PET-OMat-S (machine-learned potential) gives monoclinic HfPdNi₂Si₄ in Pm, #6 (+2.4% uniaxial deformation along [001]) an energy difference ΔE with respect to the unstrained lattice of -0.633 meV per atom and a uniaxial stress (tension positive) of -0.462 GPa.

DFT-r2SCAN predicts that BaNb2O6 in Pmma (-1.6% biaxial strain in the (010) plane) has an energy difference ΔE with respect to the unstrained lattice of 8.061 meV per atom and an average in-plane stress (tensile positive) of -5.449 GPa.

DFT (LDA) gives MnPd5Si in P4/mmm (+3.6% biaxial strain in the (001) plane) an energy difference ΔE with respect to the unstrained lattice of 27.13 meV per atom and an average in-plane stress (tensile positive) of 7.803 GPa.

DFT-r2SCAN predicts that rhombohedral GeSnSTe in R3m, #160 (strained +1.8% in shear between [112̄0] and [0001]) has an energy difference ΔE with respect to the unstrained lattice of 0.739 meV per atom and a shearing stress of 0.478 GPa.

r2SCAN+D3(BJ) predicts that trigonal Sc₂CI₂ in P3̄m1, #164 ((0001) plane strained biaxially by -1%) has an energy difference ΔE with respect to the unstrained lattice of 2.881 meV per atom and an average in-plane stress (tensile positive) of -1.945 GPa.

DFT-PBEsol gives W10O29 in P2/m (+1.2% shear strain between [001] and [010]) (remark: doubtful: the cells may differ in a second way, such as a distortion that only some of them made, so their differences needn't come from the stated change) an energy difference ΔE with respect to the unstrained lattice of 0.356 meV per atom.

DFT-PBEsol gives trigonal MgHg₇S₄Se₄ in P3m1, #156 (biaxially strained by +2.4% in the (112̄0) plane, cell otherwise fixed) an energy difference ΔE with respect to the unstrained lattice of 10.50 meV per atom and an average in-plane stress (tensile positive) of 2.585 GPa.

MACE-MPA-0 (machine-learned potential) predicts that monoclinic Y₄Si₅Ge in C2/m, #12 (-0.5% uniaxial deformation along [001]) has an energy difference ΔE with respect to the unstrained lattice of 0.182 meV per atom and a uniaxial stress (tension positive) of -0.571 GPa.